Calculated properties

Q: What does DFT (r2SCAN) give for Sr3Cr2N8 in R-3m (on the lattice of Sr3Cr2O8)?
A: The mean distance to the nearest neighbour is 1.896 Å and the mean distance from the N site to its first shell of neighbours is 1.707 Å.

Task: estimate the r2SCAN+D3(BJ) result for NbPt3S3Se5 in P3m1 (+2.25% uniaxial strain along [0001], other dimensions held).
Answer: mean distance to the nearest neighbour 2.481 Å, shortest distance from S to its first shell of neighbours 2.411 Å and longest distance from S to its first shell of neighbours 2.411 Å

Q: What does DFT (PBEsol) give for PdCo3V2 in C2, No. 5 (on the lattice of V2Co3Ni)?
A: The mean distance to the nearest neighbour is 2.439 Å and the mean distance from the Pd site to its 12 nearest neighbours is 2.497 Å.

Q: What does DFT (r2SCAN) give for RhNaF6 in R-3, No. 148 (+1% biaxial strain in the (0001) plane, other dimensions held)?
A: The mean distance to the nearest neighbour is 1.922 Å, the shortest distance from Na to its first shell of neighbours is 2.272 Å and the longest distance from Na to its first shell of neighbours is 2.272 Å.

Task: estimate the DFT (r2SCAN) result for ordered TiTa0.5Nb0.5Co6 in P4/mmm, No. 123 (+1.6% uniaxial strain along [100], other dimensions held).
Answer: mean distance to the nearest neighbour 2.519 Å, shortest distance from Co to its first shell of neighbours 2.509 Å and longest distance from Co to its first shell of neighbours 2.576 Å

Q: What does HSE06+D3 give for Hf3Br2Cl4 in P3m1, No. 156 (-2.25% biaxial strain in the (0001) plane, other dimensions held)?
A: The mean distance to the nearest neighbour is 2.594 Å, the shortest distance from Br to its first shell of neighbours is 2.674 Å and the longest distance from Br to its first shell of neighbours is 2.675 Å.

Task: estimate the DFT (r2SCAN) result for ordered Cd0.2Hg0.8Se0.6S0.2Te0.2 in C222_1, No. 20 (+2% biaxial strain in the (010) plane, other dimensions held).
Answer: mean distance to the nearest neighbour 2.674 Å, shortest distance from Te to its first shell of neighbours 2.846 Å and longest distance from Te to its first shell of neighbours 2.846 Å

Q: What does DFT (r2SCAN) give for Sb2GaP2As in Imm2, No. 44 (on the lattice of In2GaP2As)?
A: The mean distance to the nearest neighbour is 2.464 Å and the mean distance from the Sb site to its 4 nearest neighbours is 2.619 Å.

Q: What does DFT (r2SCAN) give for ZnPb2S2Se in Cmc2_1, No. 36 (-1.5% biaxial strain in the (001) plane, other dimensions held)?
A: The mean distance to the nearest neighbour is 2.458 Å, the shortest distance from Pb to its first shell of neighbours is 2.657 Å and the longest distance from Pb to its first shell of neighbours is 3.524 Å.

Q: What does DFT (PBEsol) give for InNiAu2Co in P3m1, No. 156 (on the lattice of CoAu2AgIn)?
A: The mean distance to the nearest neighbour is 2.623 Å and the mean distance from the Ni site to its 8 nearest neighbours is 2.813 Å.

Task: estimate the DFT (r2SCAN) result for GeC in P3m1 (on the lattice of SiC).
Answer: mean distance to the nearest neighbour 1.795 Å and mean distance from the Ge site to its first shell of neighbours 1.857 Å

Task: estimate the DFT (r2SCAN) result for Cu2ThAs2 in P-3m1, No. 164 (on the lattice of ThCu2P2).
Answer: mean distance to the nearest neighbour 2.487 Å and mean distance from the As site to its 4 nearest neighbours 2.393 Å

Task: estimate the DFT (PBEsol) result for ordered Lu2Sn0.5Si0.5S in I-4m2, No. 119 (on the lattice of Y4SnSiS2).
Answer: mean distance to the nearest neighbour 2.807 Å and mean distance from the Lu site to its 6 nearest neighbours 2.867 Å

Task: estimate the DFT (r2SCAN) result for Y4HfRh5 in P4/mmm (+1.5% uniaxial strain along [001], other dimensions held).
Answer: mean distance to the nearest neighbour 2.899 Å, shortest distance from Hf to its first shell of neighbours 2.802 Å and longest distance from Hf to its first shell of neighbours 2.802 Å

Task: estimate the r2SCAN+rVV10 result for SnSiTe3 in P-31m (+1.5% biaxial strain in the (0001) plane, other dimensions held).
Answer: mean distance to the nearest neighbour 2.600 Å, shortest distance from Si to its first shell of neighbours 2.325 Å and longest distance from Si to its first shell of neighbours 2.524 Å

Task: estimate the DFT (r2SCAN) result for orthorhombic CuSrO2 (+3.38% shear strain between [001] and [100]).
Answer: mean distance to the nearest neighbour 2.043 Å, shortest distance from Sr to its first shell of neighbours 2.488 Å and longest distance from Sr to its first shell of neighbours 2.716 Å

Q: What does DFT (r2SCAN) give for FePd2Co2Pt4 in Cm (on the lattice of FeCu2Co2Pt4)?
A: The mean distance to the nearest neighbour is 2.608 Å and the mean distance from the Pd site to its 12 nearest neighbours is 2.670 Å.

Q: What does hybrid DFT (HSE06) give for Ga2SiSe in I-42d, No. 122 (+4.5% shear strain between [100] and [001])?
A: The mean distance to the nearest neighbour is 2.415 Å and the longest distance from Ga to its first shell of neighbours is 2.587 Å.

Q: What does hybrid DFT (HSE06) give for Pb3MgS4 in C2/m, No. 12 (+2% biaxial strain in the (001) plane, other dimensions held)?
A: The mean distance to the nearest neighbour is 2.723 Å, the shortest distance from Mg to its first shell of neighbours is 2.615 Å and the longest distance from Mg to its first shell of neighbours is 2.795 Å.

Task: estimate the r2SCAN+D3(BJ) result for C12H8O4S4 in C222_1, No. 20 (+2.4% biaxial strain in the (001) plane, other dimensions held).
Answer: mean distance to the nearest neighbour 1.263 Å, shortest distance from O to its first shell of neighbours 0.973 Å and longest distance from O to its first shell of neighbours 1.449 Å

Task: estimate the DFT (PBEsol) result for Li2NbVS4 in P-6m2 (on the lattice of Li2NbVSe4).
Answer: mean distance to the nearest neighbour 2.536 Å and mean distance from the S site to its 6 nearest neighbours 2.596 Å

Task: estimate the DFT (r2SCAN) result for Ba3Au4In2 in C2/m (-2.4% uniaxial strain along [010], other dimensions held).
Answer: mean distance to the nearest neighbour 2.993 Å, shortest distance from Ba to its first shell of neighbours 3.302 Å and longest distance from Ba to its first shell of neighbours 4.039 Å

Q: What does DFT (PBEsol) give for NiCo4Rh3 in Pm, No. 6 (+6.75% shear strain between [100] and [010])?
A: The mean distance to the nearest neighbour is 2.435 Å, the shortest distance from Rh to its first shell of neighbours is 2.480 Å and the longest distance from Rh to its first shell of neighbours is 2.652 Å.

Task: estimate the hybrid DFT (HSE06) result for GaLaBi2O6 in R3, No. 146 (on the lattice of Bi2LaAlO6).
Answer: mean distance to the nearest neighbour 2.102 Å and mean distance from the Ga site to its 6 nearest neighbours 2.040 Å